HfO2 in Pca2_1, No. 29, C–vacancy complex (CO–VO), charge -1, spin 1/2, on the O site with 3 Hf at a mean 2.10 Å and the O site with 4 Hf at a mean 2.18 Å, about C1 symmetry, nucleus: Hf with 6 O at 2.09 to 2.21 Å, with the most spin | r²SCAN on HSE06 geometries (remark: hardly checked against measurements for such a metal; this charge is never the stable one; the electron may be partly the host's own; the orbital term is left out, and may be large; the isotropic part lacks core polarization) | ¹⁷⁷Hf Fermi contact hyperfine interaction 301 MHz | ¹⁷⁷Hf dipolar HFC A_dip (A∥ = A_iso + 2A_dip) 15.5 MHz